| Crystal | Space group | Case | Functional | Average volume per atom [Å^3/atom] |
|---|---|---|---|---|
| Li2GeSe3 | Imm2, No. 44 | (001) biaxial strain, ε = +1% | r2SCAN | 23.8 |